Simulation summary

| Compound | Space group | Case | Method | Result |
|---|---|---|---|---|
| Cd2Pb2P3Sb | C2 | - | HSE06 | ΔH_f 0.05 eV/atom |
| MgCdZn2 | Cmmm | - | r2SCAN | ρ_calc 6.228 g cm⁻³; mean NN distance 2.890 angstrom; lattice parameter a 5.780 angstrom; b lattice parameter 8.088 angstrom; lattice parameter c 3.052 angstrom; average distance from the Cd site to its 12 nearest neighbors 2.934 angstrom |
| Sr4GeTeI2 | P2/m | +1.5% strain applied along the [100] axis | r2SCAN | elastic strain energy 1.069 meV atom⁻¹; uniaxial stress σ (positive in tension) 0.585 GPa |
| NaYIn2I6 | R3 | - | HSE06 | calculated bandgap energy 3.49 eV |
| InGa3N3Sb | Pm | - | r2SCAN | ρ_calc 5.793 g cm⁻³; mean NN distance 2.024 angstrom; lattice parameter a 6.188 angstrom; b lattice parameter 3.282 angstrom; lattice parameter c 6.903 angstrom; β (conventional cell) 94.12 deg |
| Cs2HgPo2 | C2/m | +1% strain applied along the [001] axis | HSE06 | calculated bandgap energy 1.45 eV |
| Hf2AlO | P63/mmc | in the Ti2AlO lattice | PBEsol | ρ_ph(300 K) in the ab plane 35.64 uOhm cm; phonon-limited electrical resistivity ρ_c at 300 K 53.73 uOhm cm; EPC constant λ 0.450; electron mean free path at 300 K 4.401 nm |
| Sn3Ge2 | R3m | - | HSE06 | calculated bandgap energy 0.00 eV |
| BeZn7S5Se3 | P3m1 | - | PET-OMat-S+D3(BJ) (machine-learned potential) | ΔH_f -0.80 eV/atom |
| Sr2NbO4 | I4/mmm | - | HSE06 | B_0 136 GPa |
| CaLaIrZn | Amm2 | - | MS1 | mean density of states in a window of roughly ±0.2 eV centred on E_F 0.645 states/eV per atom; ⟨v_F⟩ 3.585 10⁵ m/s |
| Rb2Ga2SeTe3 | C2 | - | HSE06 | calculated bandgap energy 2.25 eV |